Compound, Space group, Case, Method, Result
L12 Au₃Ni, -, under an applied pressure of 2 GPa, EAM (force field), volume per atom 15.4 Å3/atom
BaFe₂HfO₆, "P4/mmm, no. 123", -, DFT-r2SCAN, magnetic moment 0.78 μB/atom
GeSi2P4, P21/m, -, DFT-PBEsol, volume per atom 21.9 Å3/atom
ordered Hf₀.₅Zr₀.₅S₀.₇₅Se₁.₂₅, -, free-standing 2D crystal, DFT-HSE06, electron affinity (EA) 4.96 eV
cupric telluride, "F4̄3m, no. 216", -, DFT-PBEsol, electronic density of states near the Fermi level (within about 0.2 eV) 0.713 states/eV per atom; mean carrier speed at the Fermi energy 6.473 10⁵ m/s
N₂TaTi, "Imm2, no. 44", -, optB88-vdW, formation enthalpy -1.70 eV atom⁻¹
HfNbO4, I-4m2, -, SevenNet-l3i5 (machine-learned potential), volume per atom 14.0 Å3/atom
Hf₃O₈Sn, "P4̄m2, no. 115", -, DFT (LDA), volume per atom 10.7 Å3/atom